Computed values

Task: estimate the r²SCAN+rVV10 result for BaPtSi3 (I4mm).
Answer: density of states within about 0.4 eV of the Fermi level 0.308 states/eV per atom

Task: estimate the GGA-PBEsol result for a neutral missing Ru atom in Zr6RuIn (R-3) (32-atom supercell).
Answer: density of states within about 0.4 eV of the Fermi level 1.057 states/eV per atom